We ran DD-RSH-CAM on O vacancy in Mg2TiO4 [P4122] (site 8d at 0.03 0.26 0.75) (remark: further charges may be stable) and found that its (2+/1+) level relative to the valence band maximum is 4.85 eV, its (2+/1+) level's depth below the conduction band minimum is 2.26 eV, its (1+/0) level relative to the valence band maximum is 5.17 eV and its (1+/0) level's depth below the conduction band minimum is 1.94 eV.